First-principles data

Compound & Case & Functional & Remark & Bond length W-O [Å] & Shortest bond length W-Cl [Å] & Longest bond length W-Cl [Å] & Bond length W-O (to the surface) [Å] & Height above the adsorbate-free surface's top heavy atom [Å] \\
\hline
Ir(111) surface with a 1/4 ML (2×2) oxygen overlayer in fcc hollow sites & W atom (bonded to O and 4 Cl, and to O of the surface) of intact adsorbed WOCl4, coverage 0.98 per nm² & r2SCAN+rVV10 & partly dissociated, with a bond stretched by over 18%; at best metastable, as a reacted form is lower; a bond of the surface opens & 1.69 & 2.26 & 2.82 & 1.80 & 2.4 \\